Task: estimate the PET-OMat-S (machine-learned potential) result for rhombohedral Cs2ZrCl3I3 [No. 160].
Answer: E_form -1.8 eV per atom

Q: What does DFT-LDA give for orthorhombic Al2SeS [No. 31] (remark: doubtful: it includes the strain energy of another functional's geometry)?
A: The E_form is -0.8 eV per atom.

Q: What does PBE+D3(BJ) give for orthorhombic Ag2GeO3 [No. 59] (remark: doubtful: it includes the strain energy of another functional's geometry)?
A: The E_form is -0.8 eV per atom.

Q: What does revPBE give for orthorhombic InCuO [No. 39]?
A: The E_form is -0.4 eV per atom.

Task: estimate the PBE+D3(BJ) result for hexagonal AlB3As4 [No. 187].
Answer: E_form 0.7 eV per atom

Task: estimate the AM05 result for tetragonal HfO2 [No. 137].
Answer: E_form -3.6 eV per atom
Experiment gives HfO2 (phase not stated) a formation enthalpy of -3.8458 eV/atom (298 K).

Task: estimate the AM05 result for orthorhombic Hf2ZrNbO8 [No. 25] (remark: doubtful: it includes the strain energy of another functional's geometry).
Answer: E_form -3.3 eV per atom

Task: estimate the DFT (PBE) result for PdCo3GeSi [Pmma].
Answer: E_form -0.2 eV per atom

Task: estimate the rSCAN result for Au2Cl3 [R-3c] (remark: doubtful: it includes the strain energy of another functional's geometry).
Answer: E_form -0.1 eV per atom

Task: estimate the r2SCAN meta-GGA result for Ag2TaNbO6 [R3] (remark: doubtful: it includes the strain energy of another functional's geometry).
Answer: E_form -2.2 eV per atom

Task: estimate the PBE+U result for monoclinic Sr3MnSi2O8 [No. 15].
Answer: E_form -3.2 eV per atom

Task: estimate the DFT (PBEsol) result for rhombohedral Rh4SiAs [No. 166].
Answer: E_form -0.6 eV per atom

Q: What does DFT (PBE) give for cubic Mn8Pd4B [No. 227]?
A: The E_form is 0.3 eV per atom.

Task: estimate the RPBE result for CsCl-type CaTl [Pm-3m].
Answer: E_form -0.4 eV per atom
In experiments on it, the formation enthalpy is -163.2 kJ/mol.

Task: estimate the DFT (PBEsol) result for Sn5Ge3Si4 [P3m1].
Answer: E_form 0.1 eV per atom

Task: estimate the DFT (PBEsol) result for rhombohedral Zn5S4Se [No. 160].
Answer: E_form -0.8 eV per atom

Task: estimate the DFT (PBE) result for hexagonal La3Ni13C2 [No. 191].
Answer: E_form -0.2 eV per atom

Q: What does rev-vdW-DF2 give for hexagonal WMoSe2Te2 [No. 187]?
A: The E_form is -0.4 eV per atom.

Q: What does PET-OMAD-S (machine-learned potential) give for rhombohedral Cd2Zn3S4Se [No. 160]?
A: The E_form is -0.7 eV per atom.

Q: What does MACE-MPA-0 (machine-learned potential) give for SrBaZr2O6 [P4/mmm]?
A: The E_form is -3.4 eV per atom.

Q: What does optB88-vdW give for trigonal Mg2CdCo3O6 [No. 156] (remark: doubtful: it includes the strain energy of another functional's geometry)?
A: The E_form is -1.6 eV per atom.

Task: estimate the r2SCAN meta-GGA result for orthorhombic Al4P3Sb [No. 38].
Answer: E_form -0.6 eV per atom

Q: What does PET-OMat-S (machine-learned potential) give for a sheet of HfSnS4?
A: The E_form is -0.9 eV per atom.

Task: estimate the DFT-LDA result for orthorhombic VTiSi2 [No. 65].
Answer: E_form -0.5 eV per atom

Task: estimate the DFT (PBE) result for trigonal ScInGa2O6 [No. 164].
Answer: E_form -2.2 eV per atom

Q: What does revTPSS give for rhombohedral ScCuH2F2 [No. 160] (remark: doubtful: it includes the strain energy of another functional's geometry)?
A: The E_form is -1.3 eV per atom.

Task: estimate the r2SCAN meta-GGA result for trigonal ZrSi5Ge6 [No. 156] (remark: doubtful: it includes the strain energy of another functional's geometry).
Answer: E_form 0.1 eV per atom

Q: What does DFT-LDA give for rhombohedral ScInBi2O6 [No. 146]?
A: The E_form is -2.0 eV per atom.

Q: What does DFT (PBE) give for trigonal MgZn2Te3 [No. 156]?
A: The E_form is -0.6 eV per atom.

Q: What does r²SCAN+rVV10 give for monoclinic SiGe [No. 8] (remark: doubtful: it includes the strain energy of another functional's geometry)?
A: The E_form is 0.0 eV per atom.

Task: estimate the MACE-MPA-0 (machine-learned potential) result for tetragonal PtAl4 [No. 87].
Answer: E_form -0.4 eV per atom

Task: estimate the DFT (PBE) result for Sn3SSe2 [I4/mmm].
Answer: E_form -0.4 eV per atom